Calculated properties

Formula & Space group & Theory & Formation energy from the elements [eV per atom] \\
\hline
Ga5N3SeS2 & Pmm2 & r²SCAN & -0.6 \\